Calculations on nevskite (BiSe) (space group P-3m1) (+1.6% biaxial strain in the (0001) plane, other dimensions held) with PBE+D3(BJ) yield a ⟨dNN⟩ of 2.951 angstrom, a minimum first-shell coordination distance d_min of Se of 2.888 angstrom and a maximum first-shell bond length around selenium of 3.112 angstrom. With PBEsol, we obtain for zinc blende ZnS (-3.6% biaxial strain in (001), no Poisson relaxation) a ⟨dNN⟩ of 2.265 angstrom, a minimum first-shell coordination distance d_min of Zn of 2.265 angstrom and a maximum first-shell bond length around zinc of 2.265 angstrom. With PBEsol, we obtain for ordered LaScSn₀.₅Si₀.₅ (space group I4mm) (+1% biaxial strain in (001), no Poisson relaxation) a ⟨dNN⟩ of 3.030 angstrom, a minimum first-shell coordination distance d_min of Sn of 3.060 angstrom and a maximum first-shell bond length around tin of 3.377 angstrom. With PBEsol, we obtain for an isolated sheet of NdLaBr₄ (biaxial in-plane strain ε = +3%) a ⟨dNN⟩ of 3.147 angstrom, a z_max − z_min of the atomic positions of 3.365 angstrom, a minimum first-shell coordination distance d_min of Br of 3.145 angstrom and a maximum first-shell bond length around bromine of 3.796 angstrom. With PBE+D3(BJ), we obtain for an isolated sheet of Sb₂SSeI₂ (biaxial in-plane strain ε = -3%) a ⟨dNN⟩ of 2.757 angstrom, a z_max − z_min of the atomic positions of 11.53 angstrom, a minimum first-shell coordination distance d_min of Se of 2.644 angstrom and a maximum first-shell bond length around selenium of 2.791 angstrom. Calculations on LiGaF₄ (space group R3̄m) (in the LiInF₄ lattice) with PBE yield a ⟨dNN⟩ of 2.081 angstrom and a mean bond length between the Ga site and its 8 nearest neighbours of 2.167 angstrom. With PBEsol, we obtain for an isolated sheet of HfVSe₄ a ⟨dNN⟩ of 2.540 angstrom, a z_max − z_min of the atomic positions of 3.227 angstrom, an a of 3.513 angstrom, a lattice parameter b of 6.104 angstrom and a mean bond length between the Se site and its 3 nearest neighbours of 2.574 angstrom. With PBE, we obtain for Ga₂NP (space group P3m1) (in the Al₂NP lattice) a ⟨dNN⟩ of 2.057 angstrom and a Ga-site bond distance averaged over the first neighbor shell of 2.049 angstrom. With rev-vdW-DF2, we obtain for ordered Sn₀.₅Ge₀.₅S₀.₅Se₀.₅ (space group Pm) (+1.5% shear deformation between [010] and [100]) a ⟨dNN⟩ of 2.590 angstrom, a minimum first-shell coordination distance d_min of Se of 2.611 angstrom and a maximum first-shell bond length around selenium of 2.809 angstrom. With PBE, we obtain for GaAlNAs (space group P3m1) (+1.5% shear deformation between [0001] and [11̄00]) a ⟨dNN⟩ of 2.076 angstrom, a minimum first-shell coordination distance d_min of As of 2.369 angstrom and a maximum first-shell bond length around arsenic of 2.474 angstrom. Calculations on NbWTi₂O₈ (space group Imm2) (+2% [010] uniaxial strain, lateral dimensions fixed) with PBE yield a ⟨dNN⟩ of 1.995 angstrom, a minimum first-shell coordination distance d_min of Ti of 1.981 angstrom and a maximum first-shell bond length around titanium of 2.084 angstrom. Calculations on an isolated sheet of ordered ReSe₁.₅Te₀.₅ with PBE yield a ⟨dNN⟩ of 2.553 angstrom, a z_max − z_min of the atomic positions of 3.688 angstrom, an a of 3.218 angstrom, a lattice parameter b of 6.053 angstrom and a mean bond length between the Re site and its 6 nearest neighbours of 2.599 angstrom. Calculations on Hf₂ZrS₆ (space group P3̄m1) (+3% shear deformation between [112̄0] and [11̄00]) with PBE+D3(BJ) yield a ⟨dNN⟩ of 2.534 angstrom, a minimum first-shell coordination distance d_min of S of 2.532 angstrom and a maximum first-shell bond length around sulfur of 2.563 angstrom. With PBE, we obtain for Nb6C5 (space group C2/m) (on the lattice of Mo6C5) a ⟨dNN⟩ of 2.124 angstrom and a mean bond length between the Nb site and its 5 nearest neighbours of 2.171 angstrom. With PBEsol, we obtain for Sr₂HfNbO₆ (space group P4/mmm) (in the Ba₂HfNbO₆ lattice) a ⟨dNN⟩ of 2.218 angstrom and a mean bond length between the Sr site and its 12 nearest neighbours of 2.910 angstrom. With LDA, we obtain for 2H-CuScO2 (space group P63/mmc) (on the lattice of CuInO2) a ⟨dNN⟩ of 1.910 angstrom and a mean bond length between the Sc site and its 6 nearest neighbours of 2.139 angstrom. With PBE+D3(BJ), we obtain for ordered SnS₀.₂₅Se₁.₂₅Te₀.₅ (space group P3m1) (+3% biaxial strain in (0001), no Poisson relaxation) a ⟨dNN⟩ of 2.791 angstrom, a minimum first-shell coordination distance d_min of Te of 2.940 angstrom and a maximum first-shell bond length around tellurium of 2.949 angstrom. With r2SCAN, we obtain for ordered In₀.₇₅Ga₀.₂₅N (space group Pm) (in the In₃AlN₄ lattice) a ⟨dNN⟩ of 2.040 angstrom and a mean bond length between the Ga site and its 4 nearest neighbours of 1.981 angstrom. Calculations on ordered In₀.₄Al₀.₆As (space group C2) (+2% biaxial strain in (001), no Poisson relaxation) with PBE yield a ⟨dNN⟩ of 2.546 angstrom, a minimum first-shell coordination distance d_min of Al of 2.504 angstrom and a maximum first-shell bond length around aluminum of 2.540 angstrom. Calculations on SnSi₂O₆ (space group C2) (in the GeSi₂O₆ lattice) with r2SCAN yield a ⟨dNN⟩ of 1.649 angstrom and a mean bond length between the Sn site and its 4 nearest neighbours of 1.928 angstrom. With PBE+D3(BJ), we obtain for ZrVSe₂Te₂ (space group Pm) (+4.5% shear deformation between [010] and [001]) a ⟨dNN⟩ of 2.612 angstrom, a minimum first-shell coordination distance d_min of Zr of 2.620 angstrom and a maximum first-shell bond length around zirconium of 2.918 angstrom. Calculations on an isolated sheet of ordered In₀.₅Ga₀.₅Se (uniaxially strained by +3.2% along a shortest lattice vector, transverse dimensions unchanged) with PBEsol yield a ⟨dNN⟩ of 2.526 angstrom, a z_max − z_min of the atomic positions of 5.228 angstrom, a minimum first-shell coordination distance d_min of Ga of 2.456 angstrom and a maximum first-shell bond length around gallium of 2.606 angstrom. With PBE, we obtain for SrPd₂As₂ (space group I4/mmm) (in the SrFe₂As₂ lattice) a ⟨dNN⟩ of 2.642 angstrom and a mean bond length between the Pd site and its 4 nearest neighbours of 2.525 angstrom. Calculations on Zr₂Mo₂C₃Si (space group P6₃mc) (+1.5% [11̄00] uniaxial strain, lateral dimensions fixed) with r2SCAN yield a ⟨dNN⟩ of 2.268 angstrom, a minimum first-shell coordination distance d_min of Mo of 2.167 angstrom and a maximum first-shell bond length around molybdenum of 2.258 angstrom.